Relaxed structures from a DFT study of the etch step (*CH2)SiF(CH3)2 + H2O(g) → *CH3 + SiF(CH3)2(OH)(g) (H2O breaking the last Si-C back bond) on α-cristobalite SiO2(101) with 4.9 single silanols per nm²

They can include metastable forms, forms that only their symmetry keeps from distorting, and reference structures, such as a clean host or a free molecule. Many lattices were held, and may come from another functional. Learned potentials proposed many of the starting structures, and made any amorphous part.

A slab (3 C, 1 F, 23 H, 63 O and 33 Si atoms), relaxed in r2SCAN+rVV10 with the first 40 atoms held:
123
Lattice="12.8567 0 0 -2.0524 12.6918 0 0 0 25" pbc="T T F"
H 7.08 2.814 6
H 3.353 5.987 6
H -0.375 9.16 6
H 8.755 12.333 6
H 1.73 0.184 6.474
H 10.859 3.357 6.474
H 7.132 6.53 6.474
H 3.405 9.703 6.474
O 5.86 1.102 7.332
O 2.133 4.275 7.332
O 11.262 7.448 7.332
O 7.535 10.621 7.332
Si 6.589 2.542 7.355
Si 2.862 5.715 7.355
Si -0.866 8.888 7.355
Si 8.264 12.061 7.355
Si 2.254 0.295 7.843
O 9.267 0.518 7.774
Si 11.383 3.467 7.843
O 5.539 3.691 7.774
Si 7.656 6.64 7.843
O 1.812 6.864 7.774
Si 3.929 9.813 7.843
O 10.941 10.037 7.774
O 0 2.816 7.898
O 9.129 5.989 7.898
O 5.402 9.162 7.898
O 1.675 12.335 7.898
Si 5.232 0.017 8.345
O 2.383 1.84 8.29
Si 1.505 3.19 8.345
O 11.512 5.013 8.29
Si 10.634 6.363 8.345
O 7.785 8.186 8.29
Si 6.907 9.536 8.345
O 4.058 11.358 8.29
O 7.806 2.577 8.414
O 4.078 5.75 8.414
O 0.351 8.923 8.414
O 9.481 12.096 8.414
Si 9.109 1.722 8.849
Si 10.778 11.239 8.845
O 10.41 2.677 8.864
Si 5.378 4.892 8.857
O 6.681 5.847 8.865
Si 1.644 8.064 8.852
O 2.953 9.015 8.869
O -0.771 12.19 8.868
O 5.273 0.629 9.836
O 1.552 3.836 9.82
O 10.689 7.01 9.816
O 6.901 10.133 9.856
O 1.385 7.498 10.341
O 10.545 10.67 10.336
O 8.943 1.152 10.351
O 5.192 4.315 10.357
O 0.158 2.107 11.207
O 9.213 5.334 11.19
Si 10.014 6.74 11.248
Si 4.657 0.366 11.298
Si 0.901 3.545 11.26
Si 6.305 9.891 11.342
O 1.838 11.628 11.301
O 5.496 8.49 11.357
O 3.604 1.549 11.626
O -0.154 4.712 11.613
O 9.005 7.949 11.58
Si 11.088 10.841 11.847
O 5.329 11.111 11.756
Si 9.453 1.384 11.87
Si 5.68 4.505 11.893
Si 1.917 7.627 11.863
O 3.385 6.977 11.954
O -0.301 10.18 11.972
O 10.921 0.751 12.109
O 7.164 3.903 12.106
O 9.579 2.952 12.241
Si 8.705 4.306 12.342
O 5.77 6.06 12.312
O 2.042 9.176 12.327
Si 1.22 10.564 12.347
O -1.615 12.395 12.268
O 5.82 0.408 12.413
Si 12.474 1.092 12.356
O 2.064 3.567 12.385
O 11.17 6.726 12.378
Si 4.877 7.409 12.402
O 7.49 9.871 12.449
Si 3.378 2.693 12.75
Si -0.384 5.845 12.749
O 8.412 0.638 12.846
O 4.655 3.677 12.838
O 0.898 6.826 12.837
Si 8.837 9.028 12.78
O 10.071 10.076 12.836
Si 5.113 12.288 12.862
O -0.158 1.794 13.814
O 8.903 5.017 13.798
O 1.338 11.298 13.807
O 4.78 7.989 13.899
H 0.757 1.781 14.136
H 9.813 5.03 14.133
O 3.018 1.974 14.172
O -0.75 5.128 14.166
H 8.59 7.335 14.216
O 8.755 8.285 14.21
H 8.222 11.725 14.249
H 3.373 1.085 14.294
H -0.429 4.227 14.293
H 5.512 8.42 14.364
H 1.1 10.77 14.575
H 4.122 10.89 14.57
C 4.878 11.687 14.582
H 4.407 12.531 15.108
C 7.94 11.852 15.297
F 6.401 9.511 15.43
H 9.996 0.235 15.505
Si 6.286 11.115 15.666
H 8.708 11.383 15.919
C 5.83 11.313 17.453
H 4.879 10.821 17.673
H 5.73 12.369 17.721
H 6.594 10.876 18.103

A slab (3 C, 1 F, 23 H, 63 O and 33 Si atoms), relaxed in r2SCAN+rVV10 with the first 40 atoms held:
123
Lattice="12.8567 0 0 -2.0524 12.6918 0 0 0 25" pbc="T T F"
H 7.08 2.814 6
H 3.353 5.987 6
H -0.375 9.16 6
H 8.755 12.333 6
H 1.73 0.184 6.474
H 10.859 3.357 6.474
H 7.132 6.53 6.474
H 3.405 9.703 6.474
O 5.86 1.102 7.332
O 2.133 4.275 7.332
O 11.262 7.448 7.332
O 7.535 10.621 7.332
Si 6.589 2.542 7.355
Si 2.862 5.715 7.355
Si -0.866 8.888 7.355
Si 8.264 12.061 7.355
Si 2.254 0.295 7.843
O 9.267 0.518 7.774
Si 11.383 3.467 7.843
O 5.539 3.691 7.774
Si 7.656 6.64 7.843
O 1.812 6.864 7.774
Si 3.929 9.813 7.843
O 10.941 10.037 7.774
O 0 2.816 7.898
O 9.129 5.989 7.898
O 5.402 9.162 7.898
O 1.675 12.335 7.898
Si 5.232 0.017 8.345
O 2.383 1.84 8.29
Si 1.505 3.19 8.345
O 11.512 5.013 8.29
Si 10.634 6.363 8.345
O 7.785 8.186 8.29
Si 6.907 9.536 8.345
O 4.058 11.358 8.29
O 7.806 2.577 8.414
O 4.078 5.75 8.414
O 0.351 8.923 8.414
O 9.481 12.096 8.414
Si 9.109 1.722 8.848
O 10.409 2.679 8.864
Si 5.378 4.89 8.852
O 6.679 5.848 8.866
Si 1.651 8.066 8.856
O 2.953 9.022 8.867
Si 10.776 11.238 8.851
O -0.772 12.187 8.868
O 5.264 0.623 9.841
O 1.539 3.832 9.824
O 10.669 7.017 9.817
O 6.899 10.174 9.828
O 8.936 1.154 10.347
O 5.191 4.29 10.341
O 10.529 10.672 10.343
O 1.457 7.507 10.364
O 0.129 2.123 11.229
O 9.176 5.361 11.194
Si 9.982 6.766 11.249
Si 4.618 0.397 11.298
Si 0.877 3.56 11.264
O 5.425 8.553 11.283
Si 6.244 9.955 11.285
O 1.755 11.682 11.308
O 3.597 1.615 11.599
O -0.168 4.745 11.598
O 8.972 7.971 11.593
O 5.274 11.191 11.652
Si 9.422 1.399 11.872
Si 5.671 4.522 11.871
Si 1.916 7.682 11.909
Si 11.033 10.842 11.871
O -0.352 10.191 12.017
O 10.885 0.77 12.128
O 7.145 3.917 12.13
O 9.561 2.971 12.226
O 5.782 6.097 12.2
O 3.39 7.079 12.152
Si 8.689 4.323 12.345
O 2.003 9.24 12.348
O -1.669 12.398 12.287
O 5.755 0.42 12.444
Si 12.437 1.105 12.376
O 2.036 3.598 12.394
O 11.137 6.746 12.382
Si 4.939 7.462 12.386
O 7.422 9.937 12.388
Si 1.163 10.618 12.368
Si 3.363 2.738 12.743
Si -0.406 5.873 12.739
O 8.346 0.683 12.829
O 4.625 3.746 12.835
O 0.865 6.869 12.836
Si 8.73 9.075 12.76
Si 5.069 12.302 12.831
O 10.015 10.057 12.85
O -0.183 1.814 13.829
O 8.915 5.025 13.804
O 1.286 11.365 13.821
O 5.16 8.051 13.884
H 9.826 4.992 14.135
H 0.73 1.789 14.153
O 3.029 2.001 14.161
O -0.763 5.146 14.154
H 8.673 7.391 14.23
H 6.082 8.145 14.167
O 8.389 8.312 14.16
H 3.382 1.108 14.264
H -0.435 4.246 14.277
H 4.713 10.466 14.372
C 4.938 11.534 14.495
H 1.062 10.843 14.596
F 7.758 11.473 14.813
H 4.071 11.973 15.005
H 8.543 1.509 15.487
Si 6.401 11.738 15.64
C 8.537 0.778 16.3
H 6.365 9.458 16.58
H 9.447 0.924 16.89
H 7.682 0.999 16.946
C 6.352 10.47 16.994
H 5.448 10.57 17.602
H 7.216 10.57 17.658

A slab (3 C, 1 F, 23 H, 63 O and 33 Si atoms), relaxed in r2SCAN+rVV10 with the first 40 atoms held:
123
Lattice="12.8567 0 0 -2.0524 12.6918 0 0 0 25" pbc="T T F"
H 7.08 2.814 6
H 3.353 5.987 6
H -0.375 9.16 6
H 8.755 12.333 6
H 1.73 0.184 6.474
H 10.859 3.357 6.474
H 7.132 6.53 6.474
H 3.405 9.703 6.474
O 5.86 1.102 7.332
O 2.133 4.275 7.332
O 11.262 7.448 7.332
O 7.535 10.621 7.332
Si 6.589 2.542 7.355
Si 2.862 5.715 7.355
Si -0.866 8.888 7.355
Si 8.264 12.061 7.355
Si 2.254 0.295 7.843
O 9.267 0.518 7.774
Si 11.383 3.467 7.843
O 5.539 3.691 7.774
Si 7.656 6.64 7.843
O 1.812 6.864 7.774
Si 3.929 9.813 7.843
O 10.941 10.037 7.774
O 0 2.816 7.898
O 9.129 5.989 7.898
O 5.402 9.162 7.898
O 1.675 12.335 7.898
Si 5.232 0.017 8.345
O 2.383 1.84 8.29
Si 1.505 3.19 8.345
O 11.512 5.013 8.29
Si 10.634 6.363 8.345
O 7.785 8.186 8.29
Si 6.907 9.536 8.345
O 4.058 11.358 8.29
O 7.806 2.577 8.414
O 4.078 5.75 8.414
O 0.351 8.923 8.414
O 9.481 12.096 8.414
Si 9.109 1.722 8.848
O 10.409 2.679 8.864
Si 5.379 4.89 8.852
O 6.679 5.848 8.865
Si 1.651 8.066 8.857
O 2.953 9.022 8.867
Si 10.775 11.238 8.851
O -0.772 12.187 8.868
O 5.264 0.623 9.841
O 1.538 3.832 9.823
O 10.669 7.018 9.817
O 6.897 10.174 9.828
O 8.937 1.155 10.347
O 5.192 4.29 10.341
O 10.529 10.672 10.344
O 1.456 7.507 10.363
O 0.124 2.126 11.229
O 9.172 5.366 11.193
Si 9.98 6.769 11.248
Si 4.615 0.4 11.298
Si 0.874 3.562 11.263
O 5.418 8.56 11.283
Si 6.24 9.959 11.286
O 1.75 11.686 11.308
O 3.596 1.621 11.596
O -0.17 4.75 11.595
O 8.971 7.976 11.59
O 5.274 11.198 11.652
Si 9.42 1.404 11.873
Si 5.669 4.527 11.871
Si 1.914 7.684 11.909
Si 11.031 10.846 11.871
O -0.356 10.194 12.021
O 10.881 0.774 12.133
O 7.143 3.922 12.136
O 9.56 2.977 12.223
O 5.78 6.102 12.196
O 3.387 7.081 12.155
Si 8.687 4.328 12.346
O 2.001 9.243 12.345
O -1.672 12.402 12.285
O 5.751 0.423 12.445
Si 12.434 1.109 12.377
O 2.032 3.601 12.394
O 11.135 6.749 12.382
Si 4.936 7.467 12.386
O 7.417 9.939 12.39
Si 1.161 10.621 12.369
Si 3.36 2.742 12.741
Si -0.408 5.875 12.737
O 8.341 0.692 12.83
O 4.621 3.752 12.834
O 0.862 6.872 12.837
Si 8.727 9.078 12.759
Si 5.067 12.309 12.833
O 10.01 10.062 12.85
O -0.183 1.818 13.83
O 8.919 5.03 13.803
O 1.288 11.366 13.822
O 5.161 8.054 13.884
H 9.831 4.995 14.132
H 0.731 1.794 14.151
O 3.025 2.005 14.158
O -0.766 5.144 14.151
H 8.676 7.395 14.232
H 6.083 8.145 14.166
O 8.386 8.314 14.158
H 3.385 1.116 14.269
H -0.439 4.244 14.272
H 4.713 10.475 14.371
C 4.936 11.542 14.497
H 1.064 10.843 14.597
F 7.756 11.504 14.819
H 4.065 11.977 15.006
H 8.531 1.517 15.529
Si 6.394 11.744 15.648
C 8.506 0.775 16.333
H 6.372 9.451 16.553
H 9.393 0.921 16.955
H 7.627 0.982 16.952
C 6.36 10.456 16.984
H 5.461 10.543 17.601
H 7.23 10.548 17.64

A slab (3 C, 1 F, 23 H, 63 O and 33 Si atoms), relaxed in r2SCAN+rVV10 with the first 40 atoms held:
123
Lattice="12.8567 0 0 -2.0524 12.6918 0 0 0 25" pbc="T T F"
H 7.08 2.814 6
H 3.353 5.987 6
H -0.375 9.16 6
H 8.755 12.333 6
H 1.73 0.184 6.474
H 10.859 3.357 6.474
H 7.132 6.53 6.474
H 3.405 9.703 6.474
O 5.86 1.102 7.332
O 2.133 4.275 7.332
O 11.262 7.448 7.332
O 7.535 10.621 7.332
Si 6.589 2.542 7.355
Si 2.862 5.715 7.355
Si -0.866 8.888 7.355
Si 8.264 12.061 7.355
Si 2.254 0.295 7.843
O 9.267 0.518 7.774
Si 11.383 3.467 7.843
O 5.539 3.691 7.774
Si 7.656 6.64 7.843
O 1.812 6.864 7.774
Si 3.929 9.813 7.843
O 10.941 10.037 7.774
O 0 2.816 7.898
O 9.129 5.989 7.898
O 5.402 9.162 7.898
O 1.675 12.335 7.898
Si 5.232 0.017 8.345
O 2.383 1.84 8.29
Si 1.505 3.19 8.345
O 11.512 5.013 8.29
Si 10.634 6.363 8.345
O 7.785 8.186 8.29
Si 6.907 9.536 8.345
O 4.058 11.358 8.29
O 7.806 2.577 8.414
O 4.078 5.75 8.414
O 0.351 8.923 8.414
O 9.481 12.096 8.414
Si 9.11 1.722 8.846
Si 10.775 11.237 8.85
O 10.409 2.68 8.864
Si 5.379 4.892 8.851
O 6.68 5.85 8.865
Si 1.65 8.065 8.856
O 2.954 9.021 8.866
O -0.772 12.187 8.868
O 5.233 0.621 9.847
O 1.539 3.842 9.817
O 10.672 7.017 9.817
O 6.912 10.173 9.83
O 8.948 1.146 10.344
O 5.206 4.296 10.345
O 10.522 10.661 10.336
O 1.459 7.486 10.352
O 0.156 2.126 11.23
O 9.198 5.353 11.204
Si 4.611 0.402 11.32
Si 0.886 3.572 11.261
Si 9.995 6.763 11.252
O 5.461 8.54 11.283
Si 6.263 9.946 11.288
O 1.771 11.682 11.373
O -0.169 4.747 11.6
O 8.976 7.965 11.593
O 3.607 1.622 11.668
O 5.274 11.169 11.651
Si 9.461 1.385 11.86
Si 5.7 4.53 11.871
Si 1.937 7.675 11.891
Si 11.062 10.826 11.853
O -0.337 10.152 11.963
O 10.923 0.757 12.115
O 7.169 3.911 12.134
O 3.411 7.058 12.114
O 9.582 2.955 12.223
O 5.817 6.101 12.211
O 2.043 9.234 12.298
O -1.63 12.384 12.252
O 5.789 0.432 12.434
Si 12.48 1.089 12.365
O 2.052 3.628 12.38
Si 8.715 4.31 12.352
O 11.151 6.757 12.383
Si 4.95 7.456 12.383
O 7.442 9.956 12.398
Si 1.156 10.584 12.401
Si -0.39 5.883 12.737
O 8.404 0.641 12.822
Si 3.372 2.783 12.778
O 4.659 3.761 12.844
O 0.889 6.865 12.827
Si 8.751 9.077 12.75
O 10.03 10.064 12.841
Si 5.097 12.303 12.805
O -0.145 1.77 13.83
O 8.948 4.994 13.816
O 5.128 8.058 13.879
O 1.086 11.143 13.913
H 9.865 4.974 14.132
H 0.761 1.725 14.171
O 2.998 2.162 14.231
O -0.759 5.164 14.155
H 6.037 8.165 14.19
O 8.405 8.346 14.165
H -0.37 4.296 14.319
H 8.733 7.447 14.288
H 1.761 11.704 14.308
H 6.728 2.281 14.505
H 4.301 10.737 14.515
C 4.943 11.629 14.506
H 3.625 1.574 14.674
H 5.938 11.293 14.827
F 4.727 0.261 15.395
C 6.987 1.89 15.494
H 8.078 1.914 15.576
Si 6.341 0.173 15.729
H 6.577 2.571 16.245
C 4.403 12.269 17.476
H 3.958 11.277 17.585
H 5.45 12.2 17.785
H 5.948 0.259 18.164

A slab (3 C, 1 F, 25 H, 64 O and 33 Si atoms), relaxed in r2SCAN+rVV10 with the first 40 atoms held:
126
Lattice="12.8567 0 0 -2.0524 12.6918 0 0 0 25" pbc="T T F"
H 7.08 2.814 6
H 3.353 5.987 6
H -0.375 9.16 6
H 8.755 12.333 6
H 1.73 0.184 6.474
H 10.859 3.357 6.474
H 7.132 6.53 6.474
H 3.405 9.703 6.474
O 5.86 1.102 7.332
O 2.133 4.275 7.332
O 11.262 7.448 7.332
O 7.535 10.621 7.332
Si 6.589 2.542 7.355
Si 2.862 5.715 7.355
Si -0.866 8.888 7.355
Si 8.264 12.061 7.355
Si 2.254 0.295 7.843
O 9.267 0.518 7.774
Si 11.383 3.467 7.843
O 5.539 3.691 7.774
Si 7.656 6.64 7.843
O 1.812 6.864 7.774
Si 3.929 9.813 7.843
O 10.941 10.037 7.774
O 0 2.816 7.898
O 9.129 5.989 7.898
O 5.402 9.162 7.898
O 1.675 12.335 7.898
Si 5.232 0.017 8.345
O 2.383 1.84 8.29
Si 1.505 3.19 8.345
O 11.512 5.013 8.29
Si 10.634 6.363 8.345
O 7.785 8.186 8.29
Si 6.907 9.536 8.345
O 4.058 11.358 8.29
O 7.806 2.577 8.414
O 4.078 5.75 8.414
O 0.351 8.923 8.414
O 9.481 12.096 8.414
Si 9.11 1.723 8.841
Si 10.775 11.235 8.848
O 10.41 2.679 8.866
Si 5.38 4.892 8.853
O 6.681 5.849 8.865
Si 1.651 8.065 8.856
O 2.953 9.022 8.865
O -0.774 12.189 8.869
O 5.238 0.627 9.844
O 1.528 3.83 9.826
O 10.672 7.022 9.814
O 6.914 10.177 9.828
O 8.943 1.139 10.336
O 5.209 4.297 10.347
O 10.524 10.642 10.327
O 1.466 7.489 10.354
O 9.214 5.355 11.205
Si 4.623 0.411 11.321
O 0.159 2.144 11.295
Si 0.897 3.585 11.285
Si 9.999 6.771 11.252
O 5.485 8.543 11.297
Si 6.278 9.954 11.292
O 1.784 11.692 11.375
O -0.148 4.768 11.629
O 8.974 7.967 11.593
O 3.62 1.631 11.67
O 5.285 11.174 11.657
Si 9.469 1.385 11.842
Si 11.079 10.807 11.837
Si 5.714 4.529 11.871
Si 1.959 7.688 11.887
O -0.316 10.142 11.94
O 10.924 0.741 12.108
O 7.185 3.907 12.119
O 3.429 7.06 12.105
O 9.598 2.951 12.202
O 5.833 6.1 12.212
O -1.616 12.37 12.216
Si 8.73 4.306 12.347
O 2.074 9.247 12.289
O 5.809 0.444 12.427
Si 12.482 1.061 12.377
O 2.072 3.64 12.394
O 11.16 6.778 12.378
Si 4.967 7.454 12.389
O 7.465 9.977 12.393
Si 1.17 10.586 12.395
Si -0.377 5.921 12.748
O 8.427 0.638 12.827
Si 3.389 2.786 12.787
O 0.91 6.893 12.833
Si 8.762 9.083 12.752
O 10.056 10.05 12.837
Si 5.105 12.304 12.813
O 4.679 3.762 12.851
O 8.96 4.975 13.815
O -0.184 1.645 13.891
O 5.131 8.047 13.889
O 1.073 11.138 13.906
H 0.729 1.649 14.219
O 3.015 2.154 14.235
H 9.867 4.932 14.153
O -0.757 5.246 14.183
H 6.035 8.163 14.213
O 8.403 8.36 14.165
H 8.763 7.479 14.32
H 1.752 11.674 14.332
H 9.629 0.479 14.504
H 6.711 2.293 14.493
H -0.225 4.503 14.485
H 4.33 10.746 14.534
C 4.961 11.645 14.518
H 3.639 1.558 14.672
H 5.958 11.33 14.854
H 10.959 0.814 15.164
F 4.716 0.222 15.389
O 10.057 0.535 15.368
C 6.922 1.921 15.5
Si 6.336 0.186 15.737
H 8.003 1.977 15.663
H 6.436 2.593 16.215
C 4.423 12.284 17.479
H 4.012 11.278 17.594
H 5.478 12.253 17.768
H 5.956 0.259 18.173

A slab (3 C, 1 F, 25 H, 64 O and 33 Si atoms), relaxed in r2SCAN+rVV10 with the first 40 atoms held:
126
Lattice="12.8567 0 0 -2.0524 12.6918 0 0 0 25" pbc="T T F"
H 7.08 2.814 6
H 3.353 5.987 6
H -0.375 9.16 6
H 8.755 12.333 6
H 1.73 0.184 6.474
H 10.859 3.357 6.474
H 7.132 6.53 6.474
H 3.405 9.703 6.474
O 5.86 1.102 7.332
O 2.133 4.275 7.332
O 11.262 7.448 7.332
O 7.535 10.621 7.332
Si 6.589 2.542 7.355
Si 2.862 5.715 7.355
Si -0.866 8.888 7.355
Si 8.264 12.061 7.355
Si 2.254 0.295 7.843
O 9.267 0.518 7.774
Si 11.383 3.467 7.843
O 5.539 3.691 7.774
Si 7.656 6.64 7.843
O 1.812 6.864 7.774
Si 3.929 9.813 7.843
O 10.941 10.037 7.774
O 0 2.816 7.898
O 9.129 5.989 7.898
O 5.402 9.162 7.898
O 1.675 12.335 7.898
Si 5.232 0.017 8.345
O 2.383 1.84 8.29
Si 1.505 3.19 8.345
O 11.512 5.013 8.29
Si 10.634 6.363 8.345
O 7.785 8.186 8.29
Si 6.907 9.536 8.345
O 4.058 11.358 8.29
O 7.806 2.577 8.414
O 4.078 5.75 8.414
O 0.351 8.923 8.414
O 9.481 12.096 8.414
Si 9.108 1.721 8.847
Si 5.381 4.893 8.847
O 10.41 2.677 8.865
O 6.68 5.851 8.866
Si 1.65 8.066 8.858
O 2.954 9.019 8.866
Si 10.776 11.238 8.851
O -0.773 12.189 8.868
O 5.264 0.632 9.836
O 1.535 3.812 9.834
O 10.676 7.023 9.813
O 6.906 10.165 9.834
O 8.923 1.156 10.349
O 5.208 4.287 10.336
O 10.521 10.677 10.343
O 1.455 7.507 10.363
O 0.076 2.128 11.236
O 9.175 5.368 11.176
Si 9.985 6.771 11.24
Si 4.596 0.4 11.284
Si 0.864 3.545 11.273
O 5.431 8.575 11.318
Si 6.257 9.97 11.298
O 1.735 11.688 11.284
O 3.581 1.627 11.58
O -0.155 4.752 11.608
O 8.971 7.977 11.574
O 5.302 11.223 11.647
Si 9.404 1.408 11.871
Si 5.681 4.538 11.862
Si 1.917 7.698 11.908
Si 11.043 10.841 11.867
O -0.346 10.198 11.993
O 10.85 0.746 12.14
O 3.388 7.08 12.141
O 9.561 2.979 12.222
O 7.153 3.935 12.16
O 5.785 6.111 12.19
Si 8.704 4.342 12.343
O 2.013 9.255 12.33
O -1.68 12.401 12.289
O 5.73 0.424 12.435
Si 12.405 1.096 12.379
O 2.011 3.537 12.418
O 11.137 6.751 12.375
Si 4.931 7.471 12.402
O 7.438 9.958 12.405
Si 1.165 10.627 12.379
Si 3.379 2.734 12.746
Si -0.401 5.887 12.74
Si 8.743 9.071 12.749
O 8.302 0.737 12.848
O 4.629 3.762 12.82
O 0.868 6.881 12.837
O 10.021 10.059 12.848
Si 5.043 12.314 12.832
O -0.236 1.794 13.839
O 8.96 5.056 13.788
O 5.122 8.023 13.912
O 1.292 11.244 13.872
H 1.155 12.189 14.004
H 9.866 4.983 14.127
O 8.407 8.311 14.149
H 0.64 1.694 14.232
O 3.151 1.979 14.169
O -0.775 5.164 14.155
H 8.716 7.4 14.236
H 6.029 8.157 14.219
H -0.409 4.284 14.308
H 7.915 1.955 14.454
H 4.12 10.786 14.496
C 4.897 11.555 14.488
H 6.11 4.793 14.734
H 3.882 2.011 14.809
H 5.843 11.093 14.786
H 4.64 12.312 15.234
O 7.936 2.203 15.386
F 5.345 2.051 15.789
C 6.353 4.646 15.787
H 7.228 5.262 16.01
Si 6.697 2.879 16.189
H 5.511 5.02 16.378
C 6.993 2.584 17.984
H 7.072 1.515 18.196
H 7.929 3.055 18.298
H 6.187 2.998 18.595

A slab (3 C, 1 F, 25 H, 64 O and 33 Si atoms), relaxed in r2SCAN+rVV10 with the first 40 atoms held:
126
Lattice="12.8567 0 0 -2.0524 12.6918 0 0 0 25" pbc="T T F"
H 7.08 2.814 6
H 3.353 5.987 6
H -0.375 9.16 6
H 8.755 12.333 6
H 1.73 0.184 6.474
H 10.859 3.357 6.474
H 7.132 6.53 6.474
H 3.405 9.703 6.474
O 5.86 1.102 7.332
O 2.133 4.275 7.332
O 11.262 7.448 7.332
O 7.535 10.621 7.332
Si 6.589 2.542 7.355
Si 2.862 5.715 7.355
Si -0.866 8.888 7.355
Si 8.264 12.061 7.355
Si 2.254 0.295 7.843
O 9.267 0.518 7.774
Si 11.383 3.467 7.843
O 5.539 3.691 7.774
Si 7.656 6.64 7.843
O 1.812 6.864 7.774
Si 3.929 9.813 7.843
O 10.941 10.037 7.774
O 0 2.816 7.898
O 9.129 5.989 7.898
O 5.402 9.162 7.898
O 1.675 12.335 7.898
Si 5.232 0.017 8.345
O 2.383 1.84 8.29
Si 1.505 3.19 8.345
O 11.512 5.013 8.29
Si 10.634 6.363 8.345
O 7.785 8.186 8.29
Si 6.907 9.536 8.345
O 4.058 11.358 8.29
O 7.806 2.577 8.414
O 4.078 5.75 8.414
O 0.351 8.923 8.414
O 9.481 12.096 8.414
Si 9.106 1.721 8.844
Si 5.376 4.89 8.849
Si 1.654 8.068 8.843
Si 10.777 11.237 8.85
O 10.41 2.675 8.866
O 6.68 5.845 8.865
O 2.954 9.025 8.867
O -0.774 12.19 8.868
O 5.258 0.653 9.829
O 1.522 3.821 9.833
O 10.7 6.976 9.838
O 6.913 10.182 9.829
O 8.916 1.129 10.329
O 5.156 4.295 10.333
O 1.484 7.481 10.336
O 10.551 10.644 10.336
O 9.253 5.294 11.237
Si 4.65 0.399 11.301
O 0.209 2.113 11.322
Si 0.938 3.558 11.311
Si 10.051 6.695 11.286
O 5.59 8.468 11.282
Si 6.324 9.911 11.308
O 1.803 11.679 11.274
O 9.037 7.902 11.627
O 3.63 1.592 11.678
O -0.106 4.733 11.697
O 5.289 11.07 11.74
Si 9.467 1.321 11.836
Si 5.734 4.465 11.836
Si 2.034 7.688 11.842
Si -1.743 10.792 11.846
O 10.939 0.676 11.999
O 7.198 3.801 11.951
O 3.494 7.044 12.048
O -0.27 10.137 11.951
O 9.605 2.877 12.246
O 5.885 6.025 12.221
O 2.139 9.246 12.25
Si 8.712 4.226 12.338
Si 1.24 10.588 12.32
O -1.596 12.347 12.264
O 5.838 0.407 12.395
Si 12.466 1.026 12.365
O 2.129 3.624 12.399
O 11.206 6.689 12.429
Si 5.039 7.394 12.367
O 7.536 9.936 12.382
O 8.455 0.55 12.819
Si 3.427 2.742 12.804
Si -0.276 5.923 12.779
O 0.989 6.924 12.811
Si 8.82 9.033 12.763
O 10.118 10.001 12.848
Si 5.108 12.26 12.842
O 4.731 3.702 12.851
O 8.835 4.886 13.808
O 1.358 11.296 13.776
O 12.524 1.621 13.885
O 5.169 7.99 13.87
H 6.066 8.096 14.214
O 8.468 8.321 14.185
H 0.549 1.744 14.262
O 3.055 2.129 14.255
H 6.735 2.354 14.311
O -0.4 5.339 14.306
H 8.773 7.412 14.303
H 9.384 4.349 14.439
H 1.103 10.817 14.566
H 4.161 10.894 14.629
C 4.904 11.701 14.576
H 3.651 1.491 14.677
H 10.935 2.713 14.846
H 0.425 5.35 14.799
H 5.859 11.278 14.916
H 11.289 4.168 15.057
C 7.062 2.05 15.309
H 8.155 2.095 15.331
O 10.601 3.513 15.277
F 4.811 0.454 15.646
Si 6.438 0.366 15.752
H 6.687 2.791 16.022
C 4.766 12.623 17.513
H 5.849 12.613 17.675
H 4.378 11.638 17.783
H 6.388 0.668 18.197
